Crystal & Case & Method & Remark & Alloy formation energy referenced to the corresponding HfSe$_2$ and HfS$_2$ sheets [meV atom⁻¹] \\
\hline
Hf4Se3S5 & sheet & TPSS & doubtful: it includes the strain energy of another functional's geometry & 1.136 \\